Compound	Case	Method	Remark	Result
a-SiO$_{2}$ with an OH site density of 4.1 sites/nm²	bis(ethylcyclopentadienyl)ruthenium adsorbed on a full inhibitor layer of pivalic acid (bound by tBuCOOH + OH* → C5H9O2* + H2O; 2.8 per nm²), less one molecule per cell,, surface cell area 1.45 nm²	transition-state theory on HSE06-D3(BJ)//r2SCAN+rVV10	not checked against measurements; one patch of a glass that a learned potential made; the slab has a lower form; with estimated vibrations	E$_{a}$(molecular desorption, 250 °C) in the Arrhenius rate law 0.91 eV; log10 of the rate constant for non-dissociative desorption in s⁻¹ at 150 °C 7.4; log10 of the rate constant for non-dissociative desorption in s⁻¹ at 250 °C 9.5; log10 of the rate constant for non-dissociative desorption in s⁻¹ at 350 °C 10.9
a-Si$_{3}$N$_{4}$ with an areal density of 4.3 per nm² for NH$_{2}$ and 4.3 per nm² for NH	MoCl5 adsorbed on a full inhibitor layer of methanesulfonic acid (bound by MeSO3H + NH2* → CH3SO3* + NH3; 3.4 per nm²), less one molecule per cell,, surface cell area 1.16 nm²	transition-state theory on rev-vdW-DF2//r2SCAN+rVV10	not checked against measurements; one patch of a glass that a learned potential made; the slab has a lower form; with estimated vibrations	E$_{a}$(molecular desorption, 400 °C) in the Arrhenius rate law 0.93 eV; log10 of the rate constant for non-dissociative desorption in s⁻¹ at 250 °C 10.1; log10 of the rate constant for non-dissociative desorption in s⁻¹ at 400 °C 12.1